First-principles data

At the r²SCAN+rVV10 level, Sn2HgMg3Se8 (C2/m) shows an average volume per atom of 24 Å³ per atom. At the DFT (r2SCAN) level, Ti3Ag4C2 (P-3m1) shows a crystallographic density Dx of 7.62 g cm⁻³, a decomposition energy ΔEd (compound minus competing phases) of 25 meV per atom, a cohesive energy of 5.01 eV per atom and a D(EF) of 0.36 per eV per atom.